Simulation summary

Compound & Symmetry & System & Functional & Lattice constant a [Å] & Lattice constant c [Å] & Mean distance from the doped site to its 3 nearest neighbours [Å] & Change in volume per atom [%] \\
\hline
TiPt2SSe5 & P3m1 & Sb substituting for S, 1 in 4 & r2SCAN+D3(BJ) & 3.666 & 16.32 & 2.645 & -0.640 \\